Calculated properties

Compound; Space group; Case; Method; Remark; Result
atomic Cl adsorbed on bare tetragonal SrTiO3(001), TiO2-ended; -; θ = 0.83 nm⁻²; r²SCAN+rVV10; "a self-trapped state could be lower; the gap nearly closes, so it's sensitive to the cell and method; the real surface's reconstruction is left out"; "deformation energy of the surface 1.05 eV; interaction energy of the deformed adsorbate and surface -2.92 eV; nonlocal dispersion term of the adsorption energy -0.11 eV; zero-point energy change on adsorption 0.03 eV; highest harmonic wavenumber of the adsorbate 416 cm-1"
α-cristobalite SiO2(101) with 4.9 single silanols per nm²; -; band of the antisymmetric Si-H stretch of SiH2 bonded to I and O (one mode per cell) at the reacting site after the step O-H* + SiH2I2 → O-SiH2I* + HI, 1.6 nm² cell; DFT-PBEsol; "not checked against measurements; the product may have lower forms"; infrared intensity (per cell, field normal to the surface) 10 km/mol
bare Ru(0001); -; "surface Ru atom (bonded to H and 9 Ru, and to C of the adsorbate; level with the adsorbate-free surface's top heavy atom; one of 2 alike) beside reacted HfCp2Cl2 (split into C10H10ClHf (on Ru) and Cl (on Ru)), coverage 0.99 per nm²"; r²SCAN+rVV10; other products may be lower; "bond length Ru-H 1.88 Å; shortest bond length Ru-Ru 2.60 Å; longest bond length Ru-Ru 2.73 Å; bond length Ru-C (to the adsorbate) 2.48 Å"
the gas-phase dissociation YCl2(NHMe) → YCl2 + NHMe; -; -; r²SCAN-D4//ωB97X-D3(BJ); not checked against measurements; bond dissociation energy at 0 K 3.84 eV
OH occupying one Se site in an unsupported 1T-phase ZrSe2 monolayer; -; -; DFT-HSE06; "a shallow level, mostly set by the cell's size; depends on the cell's size; one charge is never the lowest in HSE06 (negative U); such values missed their lab check"; "transition level above valence band (+1/0) 1.03 eV; transition level below conduction band (+1/0) 0.18 eV; transition level relative to the vacuum level (+1/0) -5.15 eV"
monoclinic HfO2; -; N in an interstitial position (N_i), charge 0, spin 1/2, about C1 symmetry, nucleus: O with 3 Hf at 2.04 to 2.11 Å, 3.18 Å from the atom with the most spin; DFT-HSE06; -; "isotropic ¹⁷O hyperfine coupling a -2.11 MHz; axial ¹⁷O hyperfine coupling b (A∥ = a + 2b) -0.94 MHz; net spin on the atom (in its Voronoi cell) 0.004 electrons; net p spin on the atom (in its PAW sphere) 0.003 electrons"
amorphous InGaZnO4 of low density (4.75 g/cm³); -; "O atom (bonded to 3 In and 1 Zn; 3.87 Å from the defect) at an O vacancy (charge 0; the missing O was bonded to 2 In and 1 Ga; nearest metals Ga at 1.4 Å, In at 1.7 Å, In at 2.3 Å, Ga at 3.3 Å and Zn at 3.8 Å)"; HSE06 on r²SCAN geometries; "such values missed their lab check; a learned potential made the glass"; quadrupole coupling C_Q of ¹⁷O -1.00 MHz
gas-phase reaction SnBr4 + HF → SnFBr3 + HBr; -; -; CCSD(T)//PBE0-D3(BJ); not checked against measurements; reaction enthalpy at 298 K 49.1 kJ/mol
ScAl7N8; Cm; Na on Sc's site, an ordered alloy; DFT-r2SCAN; this charge state isn't settled; "Bader charge of the Na atom (defect charge +4) 0.86 e; Bader charge of the Na atom (defect charge -2) 0.80 e"
HfO2/SiO2 dielectric stack on the (001) surface of Si0.75Ge0.25 constrained in plane to the Si lattice constant; -; "Si atom (bonded to 1 H at 1.50 Å, 2 O at 1.63 to 1.64 Å and 1 Ge at 2.43 Å; bonded to the added H; 0.4 Å into the amorphous SiO2 from the Si0.75Ge0.25/SiO2 interface at the channel's upper face) at interstitial H (charge -1; 1.4 Å into the amorphous SiO2 from the Si0.75Ge0.25/SiO2 interface at the channel's upper face) in a stack"; r²SCAN ΔSCF on HSE06 geometries; "atoms' shifts narrowly missed their lab check; one small model of the interface; the alloy is an ordered stand-in; the frozen core made Si's shifts 12% too large in test molecules; includes this model's interface dipole"; core-level Si 2p binding-energy shift (relative to the mean line inside the Si0.75Ge0.25 without the defect) 1.69 eV
Mg in place of Al at the 180° domain wall on (21-30) in wurtzite AlN; -; an IDB* with a kink every 2½ cells, whose step moves those kinks, at +4% biaxial strain across the polar axis, charge -1, one defect per 83 Å² of wall; r²SCAN+rVV10; -; "shortest bond of Mg (at its best place at the wall) 2.06 Å; Bader charge of Mg (at its best place at the wall) 1.70 e; shortest bond of Mg (in its preferred domain) 2.08 Å; Bader charge of Mg (in its preferred domain) 1.70 e"
AlF2/Rh(111); -; -; rev-vdW-DF2; -; "net Bader charge on the adsorbate 0.56 e; work function change on adsorption (one adsorbate per 1.01 nm²) 0.69 eV; highest harmonic wavenumber of the adsorbate 823 cm-1"
Mo(100) + 7.6 F/nm² (adsorbed on the bare surface); -; reaction HF(g) → F(surface) + 1/2 H2(g), 0.79 nm² surface cell; RPBE//r²SCAN+rVV10; "r2SCAN+rVV10 missed its lab check; r2SCAN+rVV10's magnetism here may be an artefact"; mean reaction energy (from zero up to this coverage) -1.32 eV
Si(100)-(2×1), with one H on each dimer atom; -; reaction SiH2I2 → SiH2I* + I* (opening one of the surface's Si-Si bonds), 1.18 nm² cell, gas at 10 Pa; transition-state theory on r²SCAN+rVV10; "this method missed its lab check on sticking probabilities; with estimated vibrations"; "log10 of the prefactor of the reaction from the adsorbed state in s⁻¹ (250 °C) 13.1; log10 of the rate constant of the reaction from the adsorbed state in s⁻¹ (250 °C) -4.9"
clean NiAl(110) surface; -; "surface Al atom (bonded to 2 Ni and Al, and to 2 F and Cl of the adsorbate; 1.5 Å above the adsorbate-free surface's top heavy atom) beside reacted ClF3 (split into Cl (on Al and Ni) and 3 × F (on Al)), θ = 1.08 nm⁻²"; PBEsol ΔSCF on r²SCAN+rVV10 geometries; "its lab check passed, but had no case like this; other products may be lower"; core-level Al 2p3/2 binding-energy shift (relative to the substrate's own line) 1.09 eV
gas-phase dissociation AlBr3(OMe2) → AlBr3 + Me2O; -; -; B2GP-PLYP-D3(BJ)//ωB97X-D3(BJ); not checked against measurements; bond dissociation energy at 0 K 1.38 eV
vacancy-compensated Mg-doped Hf0.5Zr0.5O2 in the antipolar Pbca structure, 3.12% Mg on cation sites, 1.56% V_O on O sites; -; on a (001) polar-phase template at -1% epitaxial strain, in its own energetically favored orientation, one Zr16Hf15MgO63 quasirandom configuration; DFT-PBEsol; not checked against measurements; "shortest edge of the pseudocubic cell 4.983 Å; middle edge of the pseudocubic cell 5.095 Å; longest edge of the pseudocubic cell 5.181 Å"
second intermediate in the aqueous cleavage of the Si-Si bond of Si(SiH3)F2-SiH3 (a cluster model of silicon) by HF2⁻; -; "3 further explicit waters, etchant at 1 mol/L, associative path; at this point: adduct"; ωB97M-V/SMD//B3LYP-D4; -; "Si-Si Wiberg bond order (bond to the leaving group) 0.80; intrinsic atomic orbital charge on the central Si 1.37 e; intrinsic atomic orbital charge on the leaving Si 0.18 e"
Si–Cl bond scission by HF2⁻(aq) in the SiH(SiH3)2–Cl cluster representing a halogen-etched Si surface; -; 3 additional explicit water molecules, 1 M etchant, associative mechanism; LC-ωPBE-D3(BJ)/SMD//B3LYP-D4; "this method missed its lab check; rough, as its top isn't a saddle"; "Gibbs energy barrier at 25 °C (largest rise from the reactants or any minimum reached first) 40.1 kJ/mol; log10 of the Eyring rate per bond in s⁻¹ (25 °C, 1 mol/L of etchant) 5.8"
(-111)-oriented monoclinic ZrO2 after surface hydroxylation (4.5 × 10¹⁴ OH/cm² in bridging sites); -; "surface Zr atom (bonded to 6 O, and to O of the adsorbate; 1.7 Å below the adsorbate-free surface's top heavy atom; one of 2 alike) beside the adsorbed product of the step OH* + CF3COOH → O2CCF3* + H2O, θ = 0.75 nm⁻²"; r²SCAN ΔSCF on r²SCAN+rVV10 geometries; "its lab check passed, but had no case like this; its calibration, in a metal, may not carry over; the product may have lower forms; less sure for a transition metal in a compound"; core-level Zr 3d5/2 binding energy (from the vacuum level of the adsorbate-free surface, calibrated to one measured line) 186.24 eV
wurtzite GaN with Zn on 8.33% of the cation sites and Sn on 8.33% of the cation sites; -; stress-free, one quasi-random Ga40Zn4Sn4N48 cell; DFT-r2SCAN; not checked against measurements; electromechanical coupling kt² 1.9 %
gas-phase reaction TeH(tBu) → Te + isobutane; -; -; transition-state theory on r²SCAN-D4//PBE0-D3(BJ); "not checked against measurements; the products need a change of spin"; "log10 of the high-pressure rate constant in s⁻¹ (200 °C) -3.8; log10 of the high-pressure rate constant in s⁻¹ (300 °C) -0.8; log10 of the high-pressure rate constant in s⁻¹ (400 °C) 1.3"
the reaction cyclo[CH2CH2CHCHCH]* → CpH* + H* on Ir(211); -; -; harmonic transition-state theory on RPBE//rev-vdW-DF2; -; "log10 of the forward rate constant in s⁻¹ (200 °C) 10.6; log10 of the forward rate constant in s⁻¹ (300 °C) 10.9; log10 of the forward rate constant in s⁻¹ (400 °C) 11.1; log10 of the backward rate constant in s⁻¹ (300 °C, per site at unit coverages) 4.5"
wurtzite GaN; -; O in an interstitial position (O_i), charge -1, spin 1/2, about Cs symmetry, nucleus: Ga with 5 N at 1.97 to 2.27 Å, 2.27 Å from the atom with the most spin; DD-PBE0 on HSE06 geometries; "this charge is never the stable one; the isotropic part lacks core polarization"; "isotropic ⁶⁹Ga hyperfine coupling a -88.4 MHz; axial ⁶⁹Ga hyperfine coupling b (A∥ = a + 2b) 6.34 MHz"